crystal; system; theory; remark; E_f^eff at 300 °C (relative to stoichiometric bulk) [eV]
Si adatom on Ni/Si-terminated fluorite NiSi2(110); ideal, unreconstructed surface; r²SCAN; "not checked against measurements; which defect holds an off-stoichiometry is unsure; this ideal face wouldn't be stable in equilibrium"; -0.23